DFT results

DFT-PBEsol predicts that L21 Co₂MnSi has a density of states within about 0.2 eV of the Fermi level of 0.308 states/eV per atom, a mean Fermi velocity of 5.059 10⁵ m/s, a spin polarisation near the Fermi level of 97.77 % and a largest spin moment on one atom of 2.853 μB. In experiments on it, the ordered moment is 3.57 μB (Heusler, for Mn).
DFT-PBEsol predicts that a (101̄0)-oriented w-AlN surface (5.4 Å thick film) has a mean distance to the nearest neighbour of 1.796 Å, a distance between the film's outermost nuclei of 3.511 Å and a shortest distance between two atoms of 1.774 Å.
DFT-PBE predicts that a (010)-oriented monoclinic Ge₃STe₂ surface (Cm) (4.0 Å thick film) has an ionization energy of 4.60 eV.
DFT-PBE gives hexagonal Ni₂HfSb (P6₃/mmc) a lattice constant a of 4.217 Å, a lattice constant c of 8.267 Å, a density of 10.89 g/cm³, a mean distance to the nearest neighbour of 2.591 Å and a shortest distance between two atoms of 2.529 Å.